ThRhH4 in #11
functional: hybrid DFT (HSE06)
computed band gap Eg: 0.00 eV